{"formula": "BiCu₂₃GaAs₇S₃₂", "sg": "P4̄2m", "xc": "r2SCANh", "calculated band gap Eg [eV]": 0.00}
{"formula": "K₃TaNb₂O₉", "sg": "Cmm2", "xc": "DFT-r2SCAN", "magnetic moment [μB/atom]": 0.00}
{"formula": "La₆W₇O₃₀", "sg": "R3̄", "xc": "r2SCAN+U, with faces that a learned potential relaxed and DFT didn't", "energy of formation of a 5 nm nanocrystal based on surface slabs optimised with an ML potential instead of DFT [eV atom⁻¹]": -2.829}
{"formula": "Hf₂SbAs", "sg": "P6₃/mmc", "xc": "DFT-r2SCAN", "crystallographic density Dx [g/cm3]": 10.62, "signed distance to the hull of all other phases (positive above) [meV per atom]": -33, "cohesive energy [eV atom⁻¹]": 5.46, "DOS(EF) [per eV per atom]": 0.23}
{"formula": "CsNaAl₂Te₂S₂", "sg": "C2/c", "xc": "r2SCAN+rVV10", "formation energy from the elements [eV atom⁻¹]": -1.15}
{"formula": "LaPbGe", "sg": "Cmcm", "case": "(150) facet", "xc": "DFT-r2SCAN", "surface formation energy [J m⁻²]": 0.63}
{"formula": "Zr₃Ti₄Al₁₃", "sg": "P4/mmm", "case": "point defect Hᵢ", "xc": "DFT-r2SCAN", "binding energy Eb of one inserted H atom [eV]": 0.95, "lattice volume expansion due to a single hydrogen interstitial [Å³]": -0.9, "ΔM_tot of the cell on adding one H atom [Bohr magnetons]": -2.17}
{"formula": "V₄Ru₂Pt₃", "sg": "I4/mmm", "xc": "DFT-r2SCAN", "crystallographic density Dx [g/cm3]": 12.97, "signed distance to the hull of all other phases (positive above) [meV per atom]": 130, "cohesive energy [eV atom⁻¹]": 5.78, "DOS(EF) [per eV per atom]": 0.68}
{"formula": "K₂MgSnO₄", "sg": "Pca2₁", "xc": "DFT-HSE06", "atomic volume [Å3/atom]": 17.1}
{"formula": "Hf₂OsSi₂", "sg": "P4/mbm", "xc": "DFT-r2SCAN", "atomic volume [Å3/atom]": 16.2}
{"formula": "Lu2Sc2O4(OH)2Se", "sg": "R-3m", "xc": "vdW-DF-cx", "atomic volume [Å3/atom]": 12.1}
{"formula": "CuAg3Au3Ga2", "sg": "P-62m", "case": "(10-10) surface, slab: large", "xc": "DFT-r2SCAN", "H adsorption energy (r2SCAN) [eV]": 0.13, "E_ads of CO (r2SCAN) [eV]": -0.29, "r2SCAN adsorption energy of H relative to that of CO [eV]": 0.42}
{"formula": "Rb₂ZnSiTe₄", "sg": "I4̄2m", "xc": "DFT-r2SCAN", "magnetic moment [μB/atom]": 0.00}
{"formula": "CdSn₃O₇", "sg": "P1̄", "xc": "DFT-r2SCAN", "shear modulus μ [GPa]": 64, "Young's modulus [GPa]": 170}
{"formula": "MgZrS₃", "sg": "C2/m", "xc": "r2SCAN+rVV10", "magnetic moment [μB/atom]": 0.00}
{"formula": "Er₄Ir₇Ge₆", "sg": "Im3̄m", "case": "(100) facet", "xc": "DFT-r2SCAN", "surface formation energy [J m⁻²]": 2.00}
{"formula": "YCuSe₂", "sg": "P3m1", "xc": "DD-RSH-CAM with spin-orbit coupling", "calculated smallest vertical gap relative to the band gap Eg, both from DD-RSH-CAM [eV]": 0.68}
{"formula": "ZnSeO₃", "sg": "Pnma", "observed": "ZnSeO3 (orthorhombic): density 4.75 g/cm³ (calculated from X-ray cell)", "xc": "DFT-r2SCAN", "crystallographic density Dx [g/cm3]": 5.57, "signed distance to the hull of all other phases (positive above) [meV per atom]": 44, "cohesive energy [eV atom⁻¹]": 3.65}
{"formula": "K2CuSb", "sg": "Cmcm", "xc": "DFT-HSE06", "calculated band gap Eg [eV]": 1.75}
{"formula": "KTi3Mo10S26", "sg": "P-6", "xc": "DFT-r2SCAN", "remark": "the magnetic order is undecided", "magnetic moment [μB/atom]": 0.07}
{"formula": "CuTa₁₅Si₆N₂₄", "sg": "P6̄2m", "xc": "DFT-r2SCAN", "K0 [GPa]": 235}
{"formula": "U₃Zr₂C₅", "sg": "C2/m", "xc": "DFT-r2SCAN", "shear modulus μ [GPa]": 99, "Young's modulus [GPa]": 246}
{"formula": "KSbO3-type Bi₃Mn₃O₁₁", "xc": "DFT-r2SCAN", "shear modulus μ [GPa]": 83, "Young's modulus [GPa]": 215}
{"formula": "BiVO₅", "sg": "C2/c", "xc": "DFT-r2SCAN", "magnetic moment [μB/atom]": 0.00}